Calculations on WF₆ adsorbed on GaAs(110) with one OH on each top Ga and one H on each top As (coverage 0.74 × 10¹⁴ cm⁻², molecular state) with RPBE-D3//r2SCAN+rVV10 (remark: not checked against measurements; the surface is metastable, as it has a lower form; at best metastable, as a reacted form is lower in r2SCAN+rVV10) yield an adsorption energy (negative if bound) of -0.60 eV.

Calculations on the CH₃CH₂CH₂CH₃ adsorbate on Rh(100) with rev-vdW-DF2 (remark: this method missed its lab check) yield an adsorption energy (negative if bound) of -0.55 eV and a formation energy (against CH4(g) and H2(g)) of 1.41 eV.

With r2SCAN+rVV10//rev-vdW-DF2, we obtain for Ni(CH2CHCH2)2 adsorbed on Ni-terminated δ-Ni2Si(100) (axes b < a < c) precovered with 7.6 H per nm² (1.05 nm² cell) (remark: the same calculation in rev-vdW-DF2 missed its lab check on clean surfaces) an adsorption energy (negative if bound) of -2.60 eV.

With HSE06-D3//r2SCAN+rVV10, we obtain for SiMe3Cl adsorbed on α-cristobalite SiO2(101) with 4.9 NH2 per nm² (coverage 0.61 × 10¹⁴ cm⁻², molecular state) (remark: not checked against measurements; the surface is metastable, as it has a lower form) an adsorption energy (negative if bound) of -0.55 eV.